DFT results

## α-cristobalite SiO₂(101) with 4.9 F atoms per nm², ligand transfer F* + AlCl3 → Cl* + AlFCl2, which hands Cl to a top Si atom (originally bonded to 3 O and 1 F), 1.63 nm² surface cell
ωB97M-V//r²SCAN+rVV10 results
remark: r2SCAN+rVV10 missed its lab check on barriers; a higher saddle may lie on the way
reaction barrier with respect to the adsorbed reactant: 0.91 eV
ΔETS (relative to the separated reactants): 0.20 eV
Ea,rev (from the adsorbed products): 0.73 eV
max_(i<j) (Ej − Ei) along the reaction path, including desorption: 0.99 eV

## otherwise hydrogen-terminated Si(001) 2x1 surface, reaction CH3* + H* → CH4(g) (recombinative desorption) at neighbouring atoms of two dimers in one row (Ge-CH3 and Ge-H), 2.36 nm² surface cell
r²SCAN+rVV10 results
remark: this method missed its lab check on barriers; a state with two lone dangling bonds may have a lower, spin-polarized form
activation energy from the start of the reaction path: 2.52 eV
activation energy of the reverse reaction starting from the adsorbed products: 1.31 eV

## Cl-terminated Si(100)-(2×1) (one Cl per dimer atom), etch step (*Si)2(*SiCl)SiCl → the surface without it + SiCl2(g) (SiCl2 leaving, with its neighbour's Cl; biaxially strained by -2%), 1.14 nm² surface cell
RPBE//r²SCAN+rVV10 results
remark: r2SCAN+rVV10 missed its lab check on barriers; for the first to leave a perfect terrace
ΔE‡: 3.72 eV
ΔE_overall (maximum of later-state minus earlier-state energy, incl. desorption): 3.72 eV

## amorphous Si₃N₄, surface groups: 4.3 NH₂/nm² + 4.3 NH/nm², reaction Ru(PhEt)(Et-chd) → Ru(PhEt)* + Et-chd (Ru(PhEt)(Et-chd) = (1-ethyl-1,4-cyclohexadiene)(ethylbenzene)ruthenium) at a full inhibitor layer of acetic acid (bound by AcOH + NH2* → C2H3O2* + NH3; 4.3 per nm²), less one molecule per cell,, 1.16 nm² supercell
rev-vdW-DF2//r²SCAN+rVV10 results
remark: not checked against measurements; crowded by its periodic images; from a constrained structure, not a true saddle; its edge-sharing tetrahedra may be unusually reactive; one patch of a glass that a learned potential made; the slab has a lower form
energy barrier with respect to the adsorbed state: 2.02 eV

## amorphous HfO₂ film surface with an areal OH density of 6.7/nm², reaction O-[C5H13O2Si]* + Hf(OtBu)4 → O-Hf(OtBu)3* + [C5H13O2Si]OtBu* (Hf(OtBu)4 = tetrakis(tert-butoxo)hafnium) at a full inhibitor layer of trimethoxy(propyl)silane (bound by Si(nPr)(OMe)3 + H* → SiC5H13O2* + CH4O; 2.5 per nm²), 1.19 nm² supercell
optB88-vdW//r²SCAN+rVV10 results
remark: not checked against measurements; a higher saddle may lie on the way; an unconfirmed saddle; crowded by its periodic images; one patch of a glass that a learned potential made
energy barrier with respect to the adsorbed state: 3.19 eV